First-principles data

At the DFT-r2SCAN level, Hf2NiAl8 [#123] shows an atomic volume of 16.2 Å³/atom.
At the band alignment (HSE06, as a correction to r2SCAN+rVV10) level, the (010) surface plane of NaTbCdTe3 [#63] shows a HSE06 driving force for photocatalytic H₂ evolution at pH 7 of 1.48 eV, a VBM offset below the O₂/H₂O redox level at pH 7 (HSE06) of -0.65 eV and a min(HER margin, OER margin) at pH = 7 (HSE06, most stable surface) of -0.65 eV.
At the r2SCAN+rVV10 level, Sc11Mg9Ni4 [#65] shows an atomic volume of 20.5 Å³/atom.
According to DFT-r2SCAN, the (10-14) surface plane of tristrontium aluminate [#155] has a surface energy per unit area of 1.23 J m-2.
According to DFT-HSE06, MgZr4O9 [C2/m] has a theoretical E_g^dir of 5.37 eV and a theoretical band gap with SOC of 5.31 eV.
According to DFT-r2SCAN, ThCu3 [Pmmn] has a D_calc of 9.89 g/cm^3, a decomposition energy (negative if stable) of 114 meV per atom, an E_coh of 4.46 eV per atom and an electronic density of states at the Fermi level N(E_F) of 0.42 per eV per atom.
At the DFT-r2SCAN level, Zr3CSb [#63] shows a net spin moment of 0.00 μB/atom.
At the DFT-HSE06 level, ZnAlSbTe [#25] shows a theoretical energy gap of 1.34 eV.
At the DFT-r2SCAN level, the (321) surface plane of Zr4PtGa [#97] shows a surface energy per unit area of 1.87 J m-2.
According to DFT-r2SCAN, the (001) surface of Hf4C2N [C2/m] has a surface energy per unit area of 2.09 J m-2.
According to DFT-r2SCAN, Ni2GaS3 [#9] has an elastic shear modulus of 30 GPa and a Young's modulus E of 80 GPa.
According to r2SCAN+D3, arsenic tritelluride [#11] has a theoretical smallest direct bandgap minus fundamental bandgap of an isolated layer of 0.02 eV, an isolated-layer ionization energy IE (work function if metallic) of 5.05 eV, a vacuum level offset ΔE_vac between the two sides of an isolated layer of 0.00 eV, a theoretical ΔE_g (free-standing 1L − bulk) of 0.48 eV and a net magnetic moment per unit area of a freestanding monolayer of 0 μB per nm².
At the rev-vdW-DF2 level, InSiSe3 [R-3] shows an atomic volume of 25.1 Å³/atom.
At the DFT-r2SCAN level, the (110) surface plane of CaNi6Zn6 [#71] (spin polarisation off) shows a surface energy per unit area of 1.53 J m-2.
At the the study of a defect in HSE06 (on r2SCAN+rVV10's structures) level, Nb on Hf's site in CsHf2Br9 [P2/c] shows a HSE06 defect acceptor level above the VBM of 3.04 eV, a distance of the deepest charge transition level from the closer band edge, calculated with HSE06 of 1.54 eV and a dopant donor level below the CBM (HSE06) of 2.58 eV.
According to r2SCAN+rVV10, NaPt2Te3 [#164] has a net spin moment of 0.00 μB/atom.